{"formula": "beta-silicon nitride", "case": "Pt in an interstitial position, ground-state configuration in each charge state", "xc": "HSE06", "remark": "the supercell may bias an open shell's anisotropy; not checked against measurements", "ε(+1/0) − E_VBM at ΔV/V = -1.5% (hydrostatic) [eV]": 1.846, "ε(+1/0) − E_VBM at ΔV/V = +1.5% (hydrostatic) [eV]": 1.852, "CTL (+1/0) referenced to the valence band edge, -2% in-plane biaxial strain on (001) [eV]": 1.738, "CTL (+1/0) referenced to the valence band edge, +2% in-plane biaxial strain on (001) [eV]": 1.949, "(+1/0) charge transition level above the VBM at -1% strain under uniaxial stress along [100], most favorable defect orientation [eV]": 1.914, "(+1/0) charge transition level above the VBM at +1% strain under uniaxial stress along [100], most favorable defect orientation [eV]": 1.934}
{"formula": "OH-terminated α-cristobalite SiO2(101), 4.9 single SiOH/nm²", "case": "reaction O-Hf(C5H5)(NMe2)2* + O3 → O-Hf(NMe2)2(C5H5O3)* (oxidant's insertion; following O-H* + HfCp(NMe2)3 → O-Hf(C5H5)(NMe2)2* + HNMe2; the grafted Hf is bonded to one O of the surface), 1.63 nm² surface cell", "xc": "RPBE//r²SCAN+rVV10", "remark": "not checked against measurements; a lower path may exist; a spin crossing wasn't calculated; one determinant describes ozone poorly", "TS energy vs. separated reactants [eV]": 0.42, "reverse barrier [eV]": 0.37}